- clean C54-TiSi2(001) slab, surface Si atom (bonded to 4 Ti, and to 2 C and W of the adsorbate; 0.2 Å above the adsorbate-free surface's top heavy atom) beside intact adsorbed W(CO)6, surface concentration Γ = 0.64 nm⁻²: r²SCAN+rVV10 (remark: the thin slab distorts; the surface is metastable, as it has a lower form; at best metastable, as a reacted form is lower) shortest bond length Si-Ti 2.63 Å, longest bond length Si-Ti 2.88 Å, shortest bond length Si-C (to the adsorbate) 1.98 Å, longest bond length Si-C (to the adsorbate) 2.03 Å, bond length Si-W (to the adsorbate) 2.67 Å